Task: estimate the r²SCAN on r²SCAN+rVV10 geometries result for a surface O atom (bonded to Si, and to Hf of the adsorbate; 0.3 Å below the adsorbate-free surface's top heavy atom) beside the adsorbed product of the step O-Hf(NEtMe)3* + NH3 → O-Hf(NH2)(NEtMe)2* + HNEtMe (earlier: Hf(NEtMe)4 binds at O-H and loses NEtMe as HNEtMe) on OH-terminated α-cristobalite SiO$_2$(101) bearing 4.9 single Si–OH groups per square nanometer (adsorption density 0.61 nm⁻²) (remark: the product may have lower forms).
Answer: ground-state Bader charge of O -1.49 e and Bader charge on O in the core-hole state, including the charge of the hole -0.84 e

Task: estimate the r²SCAN on r²SCAN+rVV10 geometries result for a surface O atom (bonded to H and Hf, and to Hf of the adsorbate; donating an H bond to I; 0.1 Å above the adsorbate-free surface's top heavy atom) beside the adsorbed product of the step O-H* + HfI4 → O-HfI3* + HI on hydroxylated m-HfO$_2$($\bar{1}$11) with terminal and bridging OH coverages of 2.3 and 2.3 nm⁻² (adsorption density 0.76 nm⁻²) (remark: the product may have lower forms).
Answer: ground-state Bader charge of O -1.29 e and Bader charge on O in the core-hole state, including the charge of the hole -0.91 e